First-principles data

At the PBEsol level, Ca on the Ba site in Ag2 Ba1 Sb2 in No. 67 (1 of 6 replaced) shows a substitution energy E$_{sub}$ of 0.91 eV. According to PBEsol, Pb substituting for Si in Ir3Si in I4/mcm (1 in 8) has a substitution energy E$_{sub}$ of 4.35 eV. According to SOGGA11, Cd on the Ag site (site 2 of 2) in Ag3 Ga1 Mg4 in No. 123 (1 of 12 replaced) has a substitution energy E$_{sub}$ of 0.34 eV. At the r2SCAN level, Mg on the Mn site (next to 6 Al and 6 Mn) in gamma2-Mn$_{5}$Al$_{8}$ (1 of 10 replaced) shows a substitution energy E$_{sub}$ of 0.78 eV.